Computed values

| crystal | system | theory | remark | result |
|---|---|---|---|---|
| gaseous Ru(tBu-dad) | name: (1,4-di-tert-butyl-1,4-diazabutadiene)ruthenium | G0W0@ωB97X-D3(BJ)//ωB97X-D3(BJ) | not checked against measurements; a ground state's spin is unsure | binding energy of occupied level 7, counted from the highest, with levels of like energy grouped 7.8 eV; binding energy of occupied level 8, counted from the highest, with levels of like energy grouped 8.5 eV; binding energy of occupied level 9, counted from the highest, with levels of like energy grouped 9.9 eV; binding energy of occupied level 10, counted from the highest, with levels of like energy grouped 10.5 eV; binding energy of occupied level 11, counted from the highest, with levels of like energy grouped 10.7 eV; binding energy of occupied level 12, counted from the highest, with levels of like energy grouped 10.9 eV |
| gaseous HNO3 | name: nitric acid | G0W0@ωB97X-D3(BJ)//ωB97X-D3(BJ) | - | binding energy of occupied level 7, counted from the highest, with levels of like energy grouped 19.8 eV |
| gaseous SiMe3(iBu) | name: isobutyltrimethylsilane | G0W0@ωB97X-D3(BJ)//ωB97X-D3(BJ) | - | binding energy of occupied level 7, counted from the highest, with levels of like energy grouped 13.7 eV; binding energy of occupied level 8, counted from the highest, with levels of like energy grouped 14.1 eV; binding energy of occupied level 9, counted from the highest, with levels of like energy grouped 14.5 eV; binding energy of occupied level 10, counted from the highest, with levels of like energy grouped 15.1 eV; binding energy of occupied level 11, counted from the highest, with levels of like energy grouped 15.4 eV; binding energy of occupied level 12, counted from the highest, with levels of like energy grouped 16.0 eV |
| gaseous Co(MeCp)(C4H6) | name: (butadiene)(methylcyclopentadienyl)cobalt | G0W0@ωB97X-D3(BJ)//ωB97X-D3(BJ) | not checked against measurements | binding energy of occupied level 7, counted from the highest, with levels of like energy grouped 9.3 eV; binding energy of occupied level 8, counted from the highest, with levels of like energy grouped 11.2 eV; binding energy of occupied level 9, counted from the highest, with levels of like energy grouped 12.6 eV; binding energy of occupied level 10, counted from the highest, with levels of like energy grouped 12.8 eV; binding energy of occupied level 11, counted from the highest, with levels of like energy grouped 13.4 eV; binding energy of occupied level 12, counted from the highest, with levels of like energy grouped 13.5 eV |
| gaseous MoCl2(PMe3)2 | name: dichlorobis(trimethylphosphine)molybdenum | G0W0@ωB97X-D3(BJ)//ωB97X-D3(BJ) | not checked against measurements; a ground state's spin is unsure | binding energy of occupied level 7, counted from the highest, with levels of like energy grouped 9.8 eV; binding energy of occupied level 8, counted from the highest, with levels of like energy grouped 10.1 eV; binding energy of occupied level 9, counted from the highest, with levels of like energy grouped 10.2 eV; binding energy of occupied level 10, counted from the highest, with levels of like energy grouped 10.4 eV; binding energy of occupied level 11, counted from the highest, with levels of like energy grouped 10.4 eV; binding energy of occupied level 12, counted from the highest, with levels of like energy grouped 10.6 eV |
| gaseous CoEt(CO)4 | name: tetracarbonyl(ethyl)cobalt | G0W0@ωB97X-D3(BJ)//ωB97X-D3(BJ) | not checked against measurements | binding energy of occupied level 7, counted from the highest, with levels of like energy grouped 14.5 eV; binding energy of occupied level 8, counted from the highest, with levels of like energy grouped 15.0 eV; binding energy of occupied level 9, counted from the highest, with levels of like energy grouped 15.2 eV; binding energy of occupied level 10, counted from the highest, with levels of like energy grouped 16.0 eV; binding energy of occupied level 11, counted from the highest, with levels of like energy grouped 16.3 eV; binding energy of occupied level 12, counted from the highest, with levels of like energy grouped 16.5 eV |
| gaseous BCl3(OMe2) | name: trichloro(dimethyl ether)boron | G0W0@ωB97X-D3(BJ)//ωB97X-D3(BJ) | - | binding energy of occupied level 7, counted from the highest, with levels of like energy grouped 14.3 eV; binding energy of occupied level 8, counted from the highest, with levels of like energy grouped 15.1 eV; binding energy of occupied level 9, counted from the highest, with levels of like energy grouped 15.8 eV; binding energy of occupied level 10, counted from the highest, with levels of like energy grouped 16.4 eV; binding energy of occupied level 11, counted from the highest, with levels of like energy grouped 18.1 eV; binding energy of occupied level 12, counted from the highest, with levels of like energy grouped 18.1 eV |
| gaseous Ta(NEt2)2 | name: bis(diethylamido)tantalum | G0W0@ωB97X-D3(BJ)//ωB97X-D3(BJ) | not checked against measurements | binding energy of occupied level 7, counted from the highest, with levels of like energy grouped 11.1 eV; binding energy of occupied level 8, counted from the highest, with levels of like energy grouped 12.3 eV; binding energy of occupied level 9, counted from the highest, with levels of like energy grouped 12.7 eV; binding energy of occupied level 10, counted from the highest, with levels of like energy grouped 13.1 eV; binding energy of occupied level 11, counted from the highest, with levels of like energy grouped 13.5 eV; binding energy of occupied level 12, counted from the highest, with levels of like energy grouped 13.8 eV |